Simulation summary

When AlCLi (F$\bar{4}$3m) is calculated with an independent-particle absorption spectrum (r2SCAN, shifted to HSE06's gap), the high-frequency dielectric constant ε$_{∞}$ in the independent-particle approximation is 6.30, the Δn(ω→0) in the IPA is 0.000, the zero-frequency IPA refractive index n(0) is 2.51, the polarization anisotropy of the absorption onset is 0.00 eV and the calculated optical absorption edge minus bandgap is 2.86 eV.

We ran r2SCAN+rVV10 on Br$_{12}$CdY$_{4}$ (C2/m) and found that its calculated Kane energy at the minimum direct band gap is 0.06 eV.

When Br$_{4}$InLi (I$\bar{4}$) is calculated with r2SCAN+rVV10, the magnetic moment per atom is 0.00 Bohr magnetons per atom.

We ran r2SCAN on CKNO$_{5}$ (Cm) and found that its density ρ is 1.93 g cm⁻³ and its cohesive energy of the solid is 4.57 eV per atom.

We ran r2SCAN, harmonic on Mg2Ti3B2O4 (P-6m2) and found that its lowest zone-center optical phonon frequency from r2SCAN (imaginary modes shown as negative) is 124 cm^-1, its highest q = 0 phonon frequency from the analytic part of the r2SCAN dynamical matrix is 1000 cm^-1, its softest cell-doubling zone-boundary phonon in r2SCAN (imaginary frequencies given as negative) is 68 cm^-1, its phonon ω$_{min}$ (r2SCAN, negative if imaginary, else 0) is 0 cm^-1, its maximum phonon frequency (r2SCAN) is 1022 cm^-1 and its mode-averaged phonon frequency ω$_{avg}$ from the r2SCAN meta-GGA is 443 cm^-1.

When CdCsSb (P2$_{1}$3) is calculated with r2SCAN, the density ρ is 5.05 g cm⁻³, the energy relative to competing phases is 52 meV atom⁻¹ and the cohesive energy of the solid is 1.91 eV per atom.

When GaLiO$_{2}$ (Pmc2$_{1}$) is calculated with a calculation of effective masses (r2SCAN on HSE06's structure, without spin-orbit coupling), the average hole effective mass (r2SCAN) is 2.78 mₑ, the electron effective mass for density of states calculations is 0.38 mₑ, the electron effective mass in the lightest direction is 0.34 mₑ, the heaviest principal electron mass is 0.44 mₑ, the energy separation to the next conduction band at the CBM is 3.14 eV and the hole density-of-states effective mass is 4.48 mₑ.

We ran r2SCAN on Li2CdSnTe4 (I-42m) and found that its lowest direct bandgap of the r²SCAN bands used as model input is 1.23 eV.

When LaNbO$_{4}$ (P2$_{1}$) is calculated with at 0 K, r2SCAN, the max. clamped EO coefficient r$_{ij}$ is 14.98 pm/V, the constant-strain EO figure of merit n³r in the most favorable direction is 169.3 pm/V and the maximum clamped n³r/ε (ε along the applied field) is 3.96 pm/V.

We ran crystal optics for second-harmonic generation (r2SCAN+rVV10's bands, shifted to HSE06's gap) on wurtzite GaN (P6$_{3}$mc) (wavelength: 1064) and found that its birefringence at 1064 nm is 0.031.

When Br$_{3}$GeLi (P6$_{3}$) is calculated with r2SCAN+rVV10, the hydrostatic piezoelectric charge coefficient is 50.8 pC/N, the lowest principal piezoelectric d coefficient (E ∥ polar axis) is 7.8 pC/N, the largest shear piezoelectric strain constant is 44.7 pC/N and the max. thickness-shear k² is 14.9 %.

When RbVTeO6 (C2) is calculated with r2SCAN (remark: without LO-TO splitting), the highest-frequency Γ mode without LO–TO splitting is 969 cm^-1.

We ran r2SCAN+rVV10 on BeF$_{3}$Na (R$\bar{3}$c) and found that its E$_{f}$ is -3.27 eV per atom.

We ran r2SCAN on Cs$_{2}$F$_{6}$KSb (R3m) and found that its average volume per atom is 21.2 Å3/atom.

When BH$_{4}$In (F$\bar{4}$3m) is calculated with r2SCAN+rVV10, the magnetic moment per atom is 0.00 Bohr magnetons per atom.

We ran r2SCAN+rVV10 on PSSe$_{2}$Tl (P4$_{2}$/mnm) and found that its magnetic moment per atom is 0.00 Bohr magnetons per atom.